Formula & Symmetry & Method & Result \\
\hline
orthorhombic InCsSCl₂ & Pnma & an optimally tuned hybrid (PBE-based, with a spin-orbit correction) & calculated difference between the minimum direct gap and the fundamental gap with the optimally tuned hybrid functional 0.06 eV \\
trigonal Sn₂Te₃I₄ & P-3m1 & rev-vdW-DF2 & formation energy from the elements -0.31 eV per atom \\